According to GGA-PBEsol, intermetallic EuCd (R-3m, rhombohedral) has a cell volume per atom of 29.8 Å^3/atom.
At the GGA-PBE level, the yttrium scandium indium nitride YSc2InN4 (P2/m, monoclinic) (+1% uniaxial deformation along [001], cell otherwise fixed) shows a wavenumber of the lowest-lying optical phonon at the Brillouin zone centre (negative if imaginary) of 106.9 1/cm.
At the SevenNet-l3i5 (machine-learned potential) level, the barium zirconium tin oxide Ba3ZrSn2O9 (P-3m1, trigonal) shows an elastic stiffness coefficient c44 of 90.70 GPa.
At the revPBE level, the yttrium scandium aluminum nitride YScAlN3 (I4mm, tetragonal) shows a cell volume per atom of 12.2 Å^3/atom.
At the HSE level, an isolated sheet of scandium iron chloride ScFeCl6 (under an in-plane biaxial strain of -1%) shows a computed energy gap of 3.09 eV.
At the Tersoff (force field) level, GeSi2 (P-3m1, trigonal) ((0001)-plane biaxial strain: +3.6%) shows a wavenumber of the lowest-lying optical phonon at the Brillouin zone centre (negative if imaginary) of 104.8 1/cm.
According to PET-OMAD-S+D3(BJ) (machine-learned potential), Zr2SiN4 (I-42d, tetragonal) (remark: without LO-TO splitting) has a highest optical phonon frequency at Γ of 850 1/cm.
At the GGA-PBEsol level, GaBGeO (P3m1, trigonal) (P = 10 GPa) shows a DOS near EF (about ±0.2 eV) of 0.182 states/eV per atom.